First-principles data

Crystal & Space group & System & Method & Remark & Result \\
\hline
Ti3Sn & Cmcm & (001) surface, 9.4 Å film & rVV10 & - & density of states within about 0.2 eV of the Fermi energy 1.377 states/eV per atom \\
rutile HfO2 & - & neutral Hf vacancy, 24 atoms/cell & LDA & - & total magnetization of the cell 3.97 μB; highest spin moment of any atom 0.599 μB \\
LiMg2Sn(010) slab & Cm & t_film = 6.7 Å & LDA & - & density of states within about 0.2 eV of the Fermi energy 0.316 states/eV per atom \\
HfNCl & R-3m & neutral Li interstitial, +1.6% biaxial strain in the (0001) plane of the ordered structure, 24-atom supercell, referenced to the pure elements & optB86b-vdW & doubtful: it includes the strain energy of another functional's geometry & E_form -0.82 eV \\
HfSnGe3SiN8 & Pm & - & AM05 & - & E_f -0.42 eV per atom \\
InGaAl2O6 & Cm & neutral O vacancy (next to 1 Ga), 30-atom simulation cell, with respect to the elemental phases & r2SCAN & doubtful: it includes the strain energy of another functional's geometry & E_form 4.23 eV \\
AuSb2 & Pa-3 & Li substituting for Au, 1 in 8 & LDA & - & density of states within about 0.4 eV of the Fermi energy 0.388 states/eV per atom \\
Nb2SSe3 & P3m1 & - & GFN1-xTB (tight binding) & - & density of states within about 0.4 eV of the Fermi energy 1.064 states/eV per atom \\
Ta2GeSi3 & Amm2 & - & PBEsol & - & E_f -0.43 eV per atom \\
tetragonal MoO2(100) slab & - & t_film = 6.9 Å & PBEsol & - & net spin moment 0.08 μ_B/atom \\
InGaAl2P4(010) slab & Cm & t_film = 4.0 Å & HSE06@PBE & - & calculated Eg 2.80 eV \\
Hf2ZrSe6 & C2/m & free-standing 2D crystal, layer count 2 & PBE+D3(BJ) & - & cleaving energy 0.46 J/m2 \\